First-principles data

According to HSE, the MgBeSe2 (110) surface (I-42d, No. 122) (4.0 Å film) has an electron affinity (EA) of 2.5 eV.
At the HSE level, the Cs2SiH2F4 (010) surface (C2/m, No. 12) (5.9 Å film) shows an electron affinity (EA) of 1.2 eV.
At the HSE level, the (110) surface of CaSnO3 (Cmcm) (9.0 Å film) shows an electron affinity (EA) of 3.5 eV.
At the r²SCAN level, the Na4InBr5 (100) surface (I4/m, No. 87) (9.6 Å film) shows an electron affinity (EA) of 1.7 eV.
At the r²SCAN+rVV10 level, the CsMnVCl6 (11-20) surface (P312, No. 149) (9.5 Å film) shows an electron affinity (EA) of 5.6 eV.
According to rVV10, a 2D form of W2SeTe3 (P2/m, No. 10) (4 layers) has an electron affinity (EA) of 3.8 eV.
According to GGA-PBEsol, the BaAl2Ti2O8 (10-11) surface (P-3, No. 147) (8.2 Å film) has an electron affinity (EA) of 2.4 eV.
At the r²SCAN level, the CdZnO2 (010) surface (Pna21, No. 33) (6.9 Å film) shows an electron affinity (EA) of 4.7 eV.
According to HSE12, the Cd2ZnSe3 (010) surface (Imm2, No. 44) (18.9 Å film) has an electron affinity (EA) of 4.1 eV.
According to r²SCAN, the SrMg2O3 (100) surface (Immm, No. 71) (8.3 Å film) has an electron affinity (EA) of 1.9 eV.
At the BEEF-vdW level, the CuBSSe (010) surface (Cc, No. 9) (14.4 Å film) shows an electron affinity (EA) of 4.1 eV.
At the HSE level, the (110) surface of Pb2Sn2SSe3 (P4mm) (11.9 Å film) shows an electron affinity (EA) of 3.2 eV.